Simulation summary

ordered Ga0.5Al1.5Te3 (P1, triclinic)
functional: G₀W₀@r2SCAN (with r2SCAN's spin-orbit coupling added)
calculated lowest direct energy gap at the G0W0 level including spin–orbit interaction: 2.04 eV
smallest vertical gap minus band gap by single-shot GW including spin-orbit effects: 0.18 eV

GeAs2O7 (C2, monoclinic)
functional: G₀W₀@r2SCAN (with r2SCAN's spin-orbit coupling added)
calculated lowest direct energy gap at the G0W0 level including spin–orbit interaction: 5.55 eV
smallest vertical gap minus band gap by single-shot GW including spin-orbit effects: 0.00 eV

Cs2BeSiTe2Se2 (C2)
functional: G₀W₀@r2SCAN (with r2SCAN's spin-orbit coupling added)
calculated lowest direct energy gap at the G0W0 level including spin–orbit interaction: 3.69 eV
smallest vertical gap minus band gap by single-shot GW including spin-orbit effects: 0.10 eV

CsRb2VSe3S (Cmc21)
functional: G₀W₀@r2SCAN (with r2SCAN's spin-orbit coupling added)
calculated lowest direct energy gap at the G0W0 level including spin–orbit interaction: 2.92 eV
smallest vertical gap minus band gap by single-shot GW including spin-orbit effects: 0.00 eV